First-principles data

Crystal; Symmetry; Theory; Result
trigonal O₈P₂SbTl; P3̄, trigonal; r2SCAN; computed energy band gap 3.57 eV
PbTiO3; Cmcm; r²SCAN+rVV10; "minimum optical phonon frequency at q = 0 -100 cm-1; max. Gamma-point phonon frequency (incl. LO/TO splitting) 725 cm-1"